When Cu$_2$Lu (Imma) is calculated with PBEsol (remark: not checked against measurements), the total Fermi surface area, summed over both spins is 25.5 Å⁻², the mean Fermi velocity v$_F$ is 5.83 ×10⁵ m/s and the density of states at the Fermi level is 0.510 states/(eV atom).
We ran r2SCAN on HSE06 geometries on a missing C atom adjacent to vanadium on the Si site in 4H-CSi (4H polytype, charge +2, spin 1/2, on the hexagonal site of C and the quasi-cubic site of Si, about Cs symmetry, nucleus: Si with 4 C at 1.87 to 1.89 Å, 3.11 Å from the atom with the most spin, mean of 2 alike) (remark: the isotropic part lacks core polarization) and found that its ²⁹Si isotropic hyperfine coupling constant is -19.8 MHz and its ²⁹Si anisotropic HFCC A$_{aniso}$ (A∥ = A$_{iso}$ + 2A_aniso) is -1.46 MHz.
We ran r2SCAN+rVV10 on the band of the rock of CH2 bonded to C and Ru (mixed with the rock of CH3 bonded to C; twist of CH2 bonded to C and Ru; one mode per cell) at the reacting site after the step Ru(dmbd)(CO)3 → Ru(dmbd)(CO)2* + CO (dmbd = 2,3-dimethylbutadiene) on β-Si$_3$N$_4$(0001) surface terminated with 6.0 NH$_2$ and 6.0 NH per nm² (cell area 1.5 nm²) (remark: not checked against measurements; the product may have lower forms) and found that its absolute IR intensity A per cell (E-field perpendicular to the surface) is 2.4 km/mol.
When vanadium (V, which isn't a vacancy) on Si's site in Si2N2O (Cmc21) (charge 0, spin 1/2, about C1 symmetry, nucleus: Si with 1 O at 1.62 Å and 3 N at 1.70 to 1.73 Å, 3.01 Å from the atom with the most spin) is calculated with HSE06, the atomic spin population (Voronoi partitioning) is 0.004 electrons, the s-projected spin magnetization within the atom's PAW sphere is 0.001 electrons and the integrated p spin density inside the atomic PAW sphere is 0.002 electrons.
When heavily bismuth-doped In$_2$O$_3$ (Ia-3) with 6.25% indium-site substitution (1.9×10²¹ cm⁻³) (r2SCAN cell dimensions of the dopant-free crystal, periodic neutral dopants on 6-coordinate sites with O ligands, local point group -3, spin-orbit effects excluded) is calculated with HSE06 on r2SCAN geometries (remark: not checked against measurements; another form is close in energy, and other methods may prefer it; the conduction band edge is ill-defined), the conduction band edge shift ΔE$_c$ on doping (lowest split level) is -1.831 eV, the unfolded spectral weight of the lowest component of the split conduction band minimum is 40 %, the dopant-induced shift of the second-lowest CBM sublevel is 0.760 eV and the Bloch spectral weight of the next-to-lowest level of the split CB edge is 58 %.
When interstitial O near the interface of amorphous Al2O3 on amorphous InGaZnO4 (4.4 Å into the amorphous InGaZnO4 from interface 1, bonded to 2 O at charge +2, bonded to 2 Ga + 1 Zn at charge -2, Fermi level at the VBM of amorphous InGaZnO4, against O2 molecules) is calculated with HISS (remark: one site in one model; includes a wider rearrangement of the stack; its depth differs with its charge; not checked against measurements), the formation energy of the +2 charge state is -2.13 eV.
When gaseous ZrF(NMe2) (name: (dimethylamido)fluorozirconium) is calculated with binary-encounter-Bethe (BEB) theory on G0W0 levels//ωB97X-D3(BJ) (remark: not checked against measurements; a ground state's spin is unsure), the Maxwellian-averaged ionization rate coefficient at an electron temperature of 2 eV is 1.8e-15 m³/s, the Maxwellian-averaged ionization rate coefficient at an electron temperature of 3 eV is 8e-15 m³/s, the Maxwellian-averaged ionization rate coefficient at an electron temperature of 5 eV is 3.3e-14 m³/s and the Maxwellian-averaged ionization rate coefficient at an electron temperature of 10 eV is 1.3e-13 m³/s.
We ran r²SCAN on an O atom (bonded to 2 In and 2 Zn at 2.00 to 2.32 Å) in amorphous In-Ga-Zn oxide (In:Ga:Zn = 1:3:6) (defect-free, quenched sample 6) (remark: such values missed their lab check; a learned potential made the glass) and found that its ¹⁷O QCC (C_Q) is -2.83 MHz and its EFG asymmetry parameter η is 0.81.
We ran r2SCAN ΔSCF on r2SCAN+rVV10 geometries on an I atom (bonded to Ti of the surface; one of 4 alike) of reacted SiI4 (split into Si (on Si and Ti) and 4 × I (on Ti)) on clean C54-TiSi$_2$(001) (θ = 0.64 nm⁻²) (remark: not checked against measurements; the thin slab distorts; the surface is metastable, as it has a lower form; other products may be lower) and found that its ΔBE(I 3d5/2) vs. I bonded to Si in SiI$_4$(g) (adsorbate-free surface work function Φ added) is -4.02 eV, its I 3d5/2 BE shift, initial-state part (adsorbate-free surface WF added, reference: I bonded to Si in gas-phase SiI$_4$) is -1.67 eV and its electronic relaxation part of the work-function-corrected iodine 3d5/2 XPS shift vs. I attached to Si in SiI$_4$ vapour (Φ of the adsorbate-free surface added) is -2.35 eV.
When an extra Ar atom in amorphous TiSi (in one cell, at the highest saddle of the easiest endless path, with nearby atoms Ti 2.34, Ti 2.40, Ti 2.45, Si 2.68 Å away, without zero-point energy) is calculated with PBEsol on rescaled r2SCAN geometries (remark: not checked against measurements; the chain of hops may not join up in DFT; for H in metallic glasses such barriers are mostly above the measured ones; a learned potential made the glass), the Q$_{perm}$ per atom, from Ar gas is 6.68 eV.
When a wurtzite AlN(0001) thin-film capacitor with its top and bottom Pt(111) electrodes shorted together (8 cation planes thick, fcc Pt strained to fit the film, abrupt single-domain model, with 1/3 N removed for each outermost cation at its top interface, polarized away from the top interface) is calculated with PBEsol on r2SCAN+rVV10 geometries (remark: not checked against measurements; an electrode reconstructed), the electric field across the film thickness (negative when opposing the polarisation) is 2.8 MV/cm.
We ran binary-encounter-Bethe (BEB) theory on G0W0 levels//ωB97X-D3(BJ) on gaseous GaH2(OH) (name: dihydrido(hydroxo)gallium) (remark: not checked against measurements) and found that its total electron ionization cross section at 100 eV is 5.87 Å², its total electron ionization cross section at 200 eV is 5.02 Å², its total electron ionization cross section at 500 eV is 3.26 Å² and its total electron ionization cross section at 1000 eV is 2.10 Å².